Simulation summary

compound & space group & functional & formation energy per atom [eV per atom] \\
\hline
strontium niobium oxide (Sr$_{4}$Nb$_{5}$O$_{15}$) & No. 12 & r2SCAN+rVV10 & -3.18 \\
Ag1 As1 In2 Te2 & No. 119 & r2SCAN+rVV10 & -0.33 \\